We ran r2SCAN+rVV10 on the etch step (*N)2(*NH)SiH + HF(g) + H2O(g) → (*N)2SiHF···*NH2 + H2O(g) (HF adding across the Si-N back bond (to *NH), with H2O as the proton's relay) on β-Si3N4(0001) with surface group densities of 6.0 nm⁻² for NH2 and 6.0 nm⁻² for NH (1.50 nm² supercell) (remark: not checked against measurements) and found that its combined adsorption energy E_ads of both molecules in the pre-reaction complex (negative if favourable) is -1.44 eV.